{"formula": "Co3Cl5Br", "sg": "Cm", "xc": "rev-vdW-DF2", "mean distance from Co to its 6 nearest neighbours [Å]": 2.441}
{"formula": "SnSiO4", "sg": "C2221", "xc": "PBE+D3", "remark": "doubtful: it includes the strain energy of another functional's geometry", "formation energy [eV per atom]": -1.94}
{"formula": "CsBaI3", "sg": "Pnma", "case": "(100) surface, 9.1 Å film", "xc": "PBEsol+D3(BJ)", "ionization potential [eV]": 5.98}
{"formula": "ScGaN2", "sg": "P3m1", "case": "(11-20) surface, 5.1 Å film", "xc": "DFT-PBE", "ionization potential [eV]": 4.40}